Calculated properties

| compound | symmetry | functional | result |
|---|---|---|---|
| BaSrGeO4 | P212121 | r²SCAN | n(O 2p) per atom summed over filled states 5.2; oxygen 2p band centre (filled states only, valence band top at zero) -1.42 eV |
| Rb6ZnFeO5 | Cm | r²SCAN+U | n(Rb 4p) per atom summed over filled states 5.9; rubidium 4p band centre (filled states only, valence band top at zero) -11.25 eV; n(Zn 3d) per atom summed over filled states 9.9; zinc 3d band centre (filled states only, valence band top at zero) -5.62 eV; n(Fe 3d) per atom summed over filled states 6.1; iron 3d band centre (filled states only, valence band top at zero) -3.28 eV |
| RbNa3Cu2As2 | Pm | r²SCAN | n(Rb 4p) per atom summed over filled states 6.0; rubidium 4p band centre (filled states only, valence band top at zero) -11.80 eV; n(Cu 3d) per atom summed over filled states 9.8; copper 3d band centre (filled states only, valence band top at zero) -2.23 eV; n(As 4s) per atom summed over filled states 1.7; arsenic 4s band centre (filled states only, valence band top at zero) -10.06 eV |
| Na4MoO2N2 | P-1 | r²SCAN | n(Mo 4d) per atom summed over filled states 3.8; molybdenum 4d band centre (filled states only, valence band top at zero) -3.66 eV; n(O 2p) per atom summed over filled states 5.1; oxygen 2p band centre (filled states only, valence band top at zero) -2.99 eV; n(N 2p) per atom summed over filled states 4.2; nitrogen 2p band centre (filled states only, valence band top at zero) -1.42 eV |
| EuAgAs | P63/mmc | r²SCAN | n(Eu 5d) per atom summed over filled states 1.5; n(Eu 4f) per atom summed over filled states 6.9; E_F-referenced center of mass of the occupied Eu 4f partial DOS -0.36 eV; n(Ag 4d) per atom summed over filled states 9.8; E_F-referenced center of mass of the occupied Ag 4d partial DOS -5.72 eV; n(As 4s) per atom summed over filled states 1.5 |
| CsKPtSe2 | Imm2 | r²SCAN+rVV10 | n(Cs 5p) per atom summed over filled states 6.0; cesium 5p band centre (filled states only, valence band top at zero) -8.84 eV; n(K 3p) per atom summed over filled states 6.0; potassium 3p band centre (filled states only, valence band top at zero) -14.66 eV; n(Pt 5d) per atom summed over filled states 8.8; platinum 5d band centre (filled states only, valence band top at zero) -2.60 eV |
| BaCuZn2F8 | P-1 | r²SCAN+U | n(Ba 5p) per atom summed over filled states 6.0; barium 5p band centre (filled states only, valence band top at zero) -9.76 eV; n(Cu 3d) per atom summed over filled states 9.1; copper 3d band centre (filled states only, valence band top at zero) -2.81 eV; n(Zn 3d) per atom summed over filled states 9.9; zinc 3d band centre (filled states only, valence band top at zero) -3.45 eV |
| Na3Ca2WO6 | C2/m | r²SCAN+U | n(W 5d) per atom summed over filled states 3.3; tungsten 5d band centre (filled states only, valence band top at zero) -5.03 eV; n(O 2p) per atom summed over filled states 5.2; oxygen 2p band centre (filled states only, valence band top at zero) -3.76 eV |
| LaRu2Zn2C | P4/mmm | r²SCAN | n(La 5d) per atom summed over filled states 2.4; E_F-referenced center of mass of the occupied La 5d partial DOS -2.66 eV; n(La 4f) per atom summed over filled states 0.2; E_F-referenced center of mass of the occupied La 4f partial DOS -1.73 eV; n(Ru 4d) per atom summed over filled states 7.4; E_F-referenced center of mass of the occupied Ru 4d partial DOS -2.50 eV |
| TeSe2O6 | R3 | r²SCAN+rVV10 | n(O 2p) per atom summed over filled states 4.7; oxygen 2p band centre (filled states only, valence band top at zero) -4.14 eV |
| K3ReO5 | P3121 | r²SCAN | n(K 3p) per atom summed over filled states 6.0; potassium 3p band centre (filled states only, valence band top at zero) -11.69 eV; n(Re 5d) per atom summed over filled states 3.9; rhenium 5d band centre (filled states only, valence band top at zero) -4.51 eV; n(O 2p) per atom summed over filled states 4.9; oxygen 2p band centre (filled states only, valence band top at zero) -1.93 eV |
| MnFeGe | P-3m1 | r²SCAN | n(Ge 4p) per atom summed over filled states 3.3; E_F-referenced center of mass of the occupied Ge 4p partial DOS -4.31 eV |
| Mg2AlSi | P21/m | r²SCAN | n(Al 3p) per atom summed over filled states 2.7; E_F-referenced center of mass of the occupied Al 3p partial DOS -3.57 eV; n(Si 3p) per atom summed over filled states 3.9; E_F-referenced center of mass of the occupied Si 3p partial DOS -3.16 eV |
| Cs4KLiGa2F12 | R-3m | r²SCAN | n(Cs 5p) per atom summed over filled states 5.9; cesium 5p band centre (filled states only, valence band top at zero) -4.29 eV; n(K 3p) per atom summed over filled states 6.0; potassium 3p band centre (filled states only, valence band top at zero) -9.28 eV; n(Ga 4s) per atom summed over filled states 0.4; gallium 4s band centre (filled states only, valence band top at zero) -4.25 eV |
| Y3Cu6Ga5 | Immm | r²SCAN | n(Y 4d) per atom summed over filled states 2.2; E_F-referenced center of mass of the occupied Y 4d partial DOS -2.59 eV; n(Cu 3d) per atom summed over filled states 9.7; E_F-referenced center of mass of the occupied Cu 3d partial DOS -3.32 eV; n(Ga 4s) per atom summed over filled states 1.2; E_F-referenced center of mass of the occupied Ga 4s partial DOS -6.90 eV |
| Bi2MnRhO8 | Cmmm | r²SCAN | n(Rh 4d) per atom summed over filled states 7.2; E_F-referenced center of mass of the occupied Rh 4d partial DOS -2.58 eV; n(O 2p) per atom summed over filled states 4.9; E_F-referenced center of mass of the occupied O 2p partial DOS -4.05 eV |